Task: estimate the MACE-MPA-0 (machine-learned potential) result for orthorhombic Nb-Au compound Nb4Au (#69).
Answer: formation energy -0.08 eV per atom

Task: estimate the optPBE-vdW result for TlSe-type GaInSe2 (#140) (+1.2% biaxial strain in the (001) plane).
Answer: energy relative to the unstrained cell 1.096 meV/atom and mean in-plane stress, positive in tension 0.600 GPa

Q: What does MACE-MPA-0 (machine-learned potential) give for tetragonal Ti-Mn-Pd compound Ti3Mn2Pd (#123)?
A: The shear modulus (Hill average) is 61.58 GPa, the Young's modulus (Hill average) is 163.3 GPa, the elastic constant C11 is 268.4 GPa, the elastic constant C12 is 91.15 GPa, the elastic constant C13 is 112.7 GPa and the elastic constant C33 is 240.5 GPa.

Q: What does r2SCAN give for tetragonal AsGaInSb (#123) (at 1.5 GPa)?
A: The change in volume is -2.132 %.